Calculated properties

InGaAlN3 [Cm, No. 8], +1.6% equibiaxial strain in (010), other strain components zero by DFT-r2SCAN -> energy difference ΔE with respect to the unstrained lattice 8.129 meV per atom, ⟨σ_∥⟩ (tension positive) 6.686 GPa
scheelite-type CaWO4, +2% [001] uniaxial strain, lateral dimensions fixed by DFT-r2SCAN -> energy difference ΔE with respect to the unstrained lattice 2.071 meV per atom, axial stress under uniaxial loading (tensile positive) 2.490 GPa
ScSeF [C2/m, No. 12], under biaxial strain of +1.5% in the (001) plane by rVV10 -> energy difference ΔE with respect to the unstrained lattice 2.893 meV per atom, ⟨σ_∥⟩ (tension positive) 1.680 GPa
MgZn3S3Se [Amm2], -2% biaxial strain in the (001) plane by DFT (LDA) -> energy difference ΔE with respect to the unstrained lattice 4.379 meV per atom, ⟨σ_∥⟩ (tension positive) -1.748 GPa
Mg3ZnO4 [Pm-3m], -3% uniaxial strain along [111] by DFT-PBEsol -> energy difference ΔE with respect to the unstrained lattice 8.505 meV per atom, axial stress under uniaxial loading (tensile positive) -9.049 GPa
cubic perovskite SrSiO3, ε_[110] = -0.8%, uniaxial by DFT-r2SCAN -> energy difference ΔE with respect to the unstrained lattice 0.905 meV per atom, axial stress under uniaxial loading (tensile positive) -3.393 GPa
GaBiO4 [Cmmm, No. 65], +4.5% [100]/[001] shear strain by DFT-PBEsol -> energy difference ΔE with respect to the unstrained lattice 4.322 meV per atom, shear stress τ 2.594 GPa
InAl2P3 [I-4m2, No. 119], ε_[001] = +1%, uniaxial by DFT-r2SCAN -> energy difference ΔE with respect to the unstrained lattice 0.552 meV per atom, axial stress under uniaxial loading (tensile positive) 0.823 GPa
scheelite-type CaMoO4 [I41/a], -1% biaxial strain in the (001) plane by SCAN -> energy difference ΔE with respect to the unstrained lattice 1.627 meV per atom, ⟨σ_∥⟩ (tension positive) -1.939 GPa
CsCl-type RhIn [Pm-3m, No. 221], under biaxial strain of -1% in the (001) plane by SevenNet-0 (machine-learned potential) -> energy difference ΔE with respect to the unstrained lattice 1.120 meV per atom, ⟨σ_∥⟩ (tension positive) -1.028 GPa
WSTe [R3m, No. 160], under biaxial strain of -0.5% in the (0001) plane by PET-MAD-S 1.6+D3(BJ) (machine-learned potential) -> energy difference ΔE with respect to the unstrained lattice 0.668 meV per atom, ⟨σ_∥⟩ (tension positive) -1.032 GPa
epsilon-Ag3Sn, under biaxial strain of +2% in the (001) plane by MACE-MPA-0 (machine-learned potential) -> energy difference ΔE with respect to the unstrained lattice 3.472 meV per atom, ⟨σ_∥⟩ (tension positive) 1.403 GPa
HfZrS4 [P-3m1, No. 164], +2.25% equibiaxial strain in (0001), other strain components zero by rev-vdW-DF2 -> energy difference ΔE with respect to the unstrained lattice 10.93 meV per atom, ⟨σ_∥⟩ (tension positive) 3.379 GPa
MgZn4SSe4 [I-4m2, No. 119], ε_[001] = -1%, uniaxial by optB88-vdW -> energy difference ΔE with respect to the unstrained lattice 0.316 meV per atom, axial stress under uniaxial loading (tensile positive) -0.428 GPa
Cs2Ac2SeS3 [Pm, No. 6], +1.6% [100] uniaxial strain, lateral dimensions fixed by PET-MAD-S 1.6 (machine-learned potential) -> energy difference ΔE with respect to the unstrained lattice 1.880 meV per atom, axial stress under uniaxial loading (tensile positive) 1.077 GPa
ThOsH6 [R-3m, No. 166], +3% equibiaxial strain in (10-10), other strain components zero by MACE-MPA-0+D3(BJ) (machine-learned potential) -> energy difference ΔE with respect to the unstrained lattice 12.23 meV per atom, ⟨σ_∥⟩ (tension positive) 7.131 GPa
B4N2PAs [P3m1, No. 156], +0.75% [11-20]/[0001] shear strain by GFN1-xTB (tight binding) -> energy difference ΔE with respect to the unstrained lattice 0.217 meV per atom, shear stress τ 0.983 GPa
CsK2ScP2O8 [P-3m1, No. 164], +2.4% [11-20] uniaxial strain, lateral dimensions fixed by PET-OMAD-S (machine-learned potential) -> energy difference ΔE with respect to the unstrained lattice 4.122 meV per atom, axial stress under uniaxial loading (tensile positive) 3.630 GPa
Hf3N4 [C2/m, No. 12], under biaxial strain of -2.25% in the (001) plane by DFT (LDA) -> energy difference ΔE with respect to the unstrained lattice 18.09 meV per atom, ⟨σ_∥⟩ (tension positive) -10.46 GPa
MgZnO2 [R-3m, No. 166], +1.6% [0001] uniaxial strain, lateral dimensions fixed by DFT-r2SCAN -> energy difference ΔE with respect to the unstrained lattice 2.552 meV per atom, axial stress under uniaxial loading (tensile positive) 5.499 GPa
Cu3AgCl4 [I-42m, No. 121], under biaxial strain of -0.8% in the (001) plane by r²SCAN+D4 -> energy difference ΔE with respect to the unstrained lattice 0.155 meV per atom, ⟨σ_∥⟩ (tension positive) -0.147 GPa
InCl2Br [C2/m, No. 12], +3% [010]/[001] shear strain by r²SCAN+D3(BJ) -> energy difference ΔE with respect to the unstrained lattice 0.622 meV per atom, shear stress τ 0.236 GPa
Te [P3_121, No. 152], ε_[0001] = -0.5%, uniaxial by PBEsol+D3 (remark: doubtful: it relaxed to a cell whose proportions differ from the given one's by over 8%) -> energy difference ΔE with respect to the unstrained lattice 0.169 meV per atom, axial stress under uniaxial loading (tensile positive) -0.331 GPa
Cu2Al2SeS3 [C2, No. 5], ε_[010] = -1%, uniaxial by DFT-r2SCAN -> energy difference ΔE with respect to the unstrained lattice 0.371 meV per atom, axial stress under uniaxial loading (tensile positive) -0.624 GPa
2H-YCuO2 [P63/mmc], -1% biaxial strain in the (0001) plane by r²SCAN+rVV10 -> energy difference ΔE with respect to the unstrained lattice 1.942 meV per atom, ⟨σ_∥⟩ (tension positive) -2.075 GPa
MgZn3Se3Te [P3m1, No. 156], under biaxial strain of -0.5% in the (11-20) plane by DFT-r2SCAN -> energy difference ΔE with respect to the unstrained lattice 0.385 meV per atom, ⟨σ_∥⟩ (tension positive) -0.494 GPa
Si3GeC6 [Cm, No. 8], under biaxial strain of +1.5% in the (100) plane by DFT-r2SCAN -> energy difference ΔE with respect to the unstrained lattice 6.854 meV per atom, ⟨σ_∥⟩ (tension positive) 7.024 GPa
Sr2PtH4 [I4/mmm, No. 139], under biaxial strain of -1% in the (001) plane by vdW-DF3-opt1 -> energy difference ΔE with respect to the unstrained lattice 1.037 meV per atom, ⟨σ_∥⟩ (tension positive) -1.047 GPa
AlP [P4_2/mnm, No. 136], under biaxial strain of +1.5% in the (100) plane by DFT-PBEsol -> energy difference ΔE with respect to the unstrained lattice 3.324 meV per atom, ⟨σ_∥⟩ (tension positive) 1.774 GPa
3R-AgInO2, under biaxial strain of +1.6% in the (11-20) plane by optB88-vdW -> energy difference ΔE with respect to the unstrained lattice 5.517 meV per atom, ⟨σ_∥⟩ (tension positive) 3.730 GPa
BaSr2CaSe4 [P2/m, No. 10], ε_[100] = -2%, uniaxial by AM05 -> energy difference ΔE with respect to the unstrained lattice 2.312 meV per atom, axial stress under uniaxial loading (tensile positive) -1.157 GPa
HgBe3S2Se2 [Pmm2, No. 25], under biaxial strain of +1.6% in the (001) plane by SCAN+rVV10 -> energy difference ΔE with respect to the unstrained lattice 3.378 meV per atom, ⟨σ_∥⟩ (tension positive) 1.862 GPa